DFT results

Crystal & Space group & Case & Functional & Remark & Result \\
\hline
Ti₃Mo₃Al₂ & R32 & (101̄0) slab, film 6.1 angstroms in thickness & DFT (PBEsol) & - & density of states within about 0.2 eV of the Fermi level 1.016 states/eV per atom \\
MnFe₃Co & Cmmm & (100) slab, film 7.9 angstroms in thickness & DFT (PBEsol) & doubtful & density of states within about 0.2 eV of the Fermi level 1.013 states/eV per atom; spin polarisation near the Fermi level -15.72 %; largest spin moment on one atom 2.785 μB \\
HfZr2NbN4 & R3m & - & DFT (PBEsol) & - & density of states within about 0.2 eV of the Fermi level 0.358 states/eV per atom; shear modulus (Hill average) 162.9 GPa; Young's modulus (Hill average) 410.7 GPa; elastic constant C11 488.1 GPa; elastic constant C12 163.6 GPa; elastic constant C13 207.4 GPa \\
MnNiSn & F4̄3m & (110) slab, film 10.2 angstroms in thickness & optB86b-vdW & - & density of states within about 0.2 eV of the Fermi level 0.560 states/eV per atom; largest spin moment on one atom 3.783 μB \\